DFT results

We ran PBEsol on CdHg3Sn2Si2P8 (C2) and found that its volume is 23.1 Å³/atom.
We ran HSEsol on a neutral selenium vacancy (V_Se) (next to 1 Sn and 2 Ti) in a sheet of ZrTi2SnSe8 (supercell size: 24 atoms) (remark: doubtful) and found that its electron affinity is 5.10 eV.
We ran PBEsol+D3 on AgCu2Al2 (P4/mbm) and found that its density of states within about 0.2 eV of the Fermi level is 0.269 states/eV per atom.
We ran PBEsol on a VGaO3(010) slab (Cmcm) (12.1 Å slab) (remark: not the ground state) and found that its density of states within about 0.2 eV of the Fermi level is 0.578 states/eV per atom, its spin polarisation near the Fermi level is 99.96 % and its largest spin moment on one atom is 1.672 μB.
We ran BEEF-vdW on a Mg2YAs2(0001) slab (P-3m1) (13.7 Å slab) and found that its work function is 2.64 eV.
When double perovskite Ba2CoReO6 is calculated with r2SCAN (remark: not the ground state), the calculated gap between filled and empty levels is 0.000 eV.
When an AgF2H(11-20) slab (R-3m) (3.7 Å slab) is calculated with r2SCAN, the electron affinity is 3.65 eV.
We ran r2SCAN on TaPt2Ni (Pmmn) and found that its volume is 14.5 Å³/atom.
We ran N12 on Ca substituting for Sc (site 1 of 2) in YSc3Sb4 (Cmmm) (1 in 12) (remark: doubtful: it includes the strain energy of another functional's geometry) and found that its substitution energy is 0.73 eV.
When a MnFeB2(010) slab (Amm2) (8.7 Å slab) is calculated with r2SCAN+rVV10, the work function is 4.38 eV.
We ran HSE06+D3(BJ) on P substituting for S (site 3 of 6) in Sb3AsS6 (P21/m) (1 in 24) (remark: doubtful: it includes the strain energy of another functional's geometry) and found that its substitution energy is 1.72 eV.
We ran HSE06 on a slab model of the (100) surface of BaCuSF (about 8 Å thick, with bromine in place of the outermost fluorine) and found that its calculated smallest direct gap is 2.770 eV.
When Ti2TaMoCo8 (Pmm2) is calculated with PBEsol+DMFT, the largest lasting moment of a d shell in the paramagnet is 0.265 μB and the largest instantaneous moment of a d shell is 1.799 μB.
When Ga substituting for Cd (site 3 of 4) in MgCd4ZnTe6 (P3m1) (1 in 12) is calculated with LDA, the calculated widest gap near the Fermi level is 0.363 eV and the calculated gap between filled and empty levels is 0.000 eV.
We ran HSE06 on cobalt on the copper site (Co_Cu) (12-fold site) in Cu7Al6 (R-3m) (site fraction 1/28) and found that its density of states within about 0.4 eV of the Fermi level is 0.259 states/eV per atom.
We ran MS0 on neutral nitrogen at an interstitial site (N_i) in Y3Sc3IrTe2 (P31m) (supercell size: 27 atoms) and found that its density of states within about 0.4 eV of the Fermi level is 0.749 states/eV per atom.
When tellurium on the scandium site (Te_Sc) in zircon-type ScVO4 (I4_1/amd) (site fraction 1/8) is calculated with HSE06, the lattice constant a is 6.796 Å, the lattice constant c is 6.178 Å, the mean distance from the doped site to its 8 nearest neighbours is 2.318 Å and the change in volume per atom is 1.942 %.
When a TaW2MoP4(11-20) slab (P-6m2) (6.5 Å slab) is calculated with optB88-vdW (remark: doubtful: it includes the strain energy of another functional's geometry), the surface energy is 2.55 J/m2.
We ran HSE06 on Si substituting for Ge (3-fold site) in Co2Hf3Ge4 (C2/m) (1 in 16) (remark: doubtful: the cells may be in different spin or electronic states, so their differences needn't come from the stated change) and found that its substitution energy is -3.59 eV.
We ran r2SCAN on the (001) surface of Sc3Se (Cmcm) (16.9 Å film) and found that its surface energy is 1.50 J/m2.
We ran HSE06 on the (11-20) surface of La2CoRhO6 (R-3) (5.6 Å film) (remark: doubtful: it includes the strain energy of another functional's geometry) and found that its surface energy is 1.04 J/m2.
When a neutral B interstitial in MgPt5Ga (P4/mmm) (28-atom cell, from the pure elements) is calculated with r2SCAN, the formation energy is -0.65 eV.
We ran r2SCAN+rVV10 on a neutral aluminum antisite on the magnesium site (Al_Mg) (8-fold site) in Mg4Sc5Al (P4/mmm) (40-atom cell, chemical potentials of the pure elements) and found that its formation energy is -1.04 eV.
We ran r2SCAN+SOC on a neutral F interstitial in NaPdTl2F6 (I4/mmm) (30-atom cell) and found that its density of states within about 0.4 eV of the Fermi level is 0.269 states/eV per atom.